Simulation summary

| Compound | Case | Method | Remark | Result |
|---|---|---|---|---|
| Ga dangling bond (backed by three As) with Si in place of the Ga near the interface of Al2O3 on In0.5Ga0.5As(110) | 1.1 Å into the In0.5Ga0.5As from interface 1, the upper (110) face of In0.5Ga0.5As against Al2O3 | HSE06 hybrid DFT | one site in one model | net spin moment (charge state +1) 1 μB; length of the Si atom's shortest bond, to As (charge state +1) 2.344 Å; intrinsic atomic orbital (IAO) charge of the Si atom (charge state +1) 0.18 e; largest Hirshfeld spin of one atom, on Si (charge state +1) 0.47 μB |
| In_i at the a-SiO$_2$/a-InGaZnO$_4$ interface (model no. 2) | 0.6 Å into the amorphous SiO2 from interface 1, bonded to 6 O at charge +3, bonded to 6 O at charge +1 | HSE06 hybrid DFT | one site in one model | net spin moment (charge state +3) 0.00 μB; length of the In atom's shortest bond, to O (charge state +3) 2.080 Å; intrinsic atomic orbital (IAO) charge of the In atom (charge state +3) 1.28 e |
| O vacancy with added H and F near the interface of nitrided SiO2 on the polar faces of 4H-SiC | 0.9 Å into the amorphous SiO2 from interface 1, the Si face, (0001), of 4H-SiC against nitrided SiO2 | HSE06 hybrid DFT | one site in one model | net spin moment (charge state 0) 0.00 μB |
| V_O near the orthorhombic HfO$_2$(100)/amorphous SiO$_2$ interface | 3.0 Å into the amorphous SiO2 from interface 1, at a site bonded to 2 Si | HSE06 hybrid DFT | one site in one model | net spin moment (charge state +2) 0.00 μB; shortest distance across the vacancy, Si-Si (charge state +2) 4.62 Å |